AM05 gives LiZn2AlO4 [I-42m] an electron effective mass of 0.33 m_0.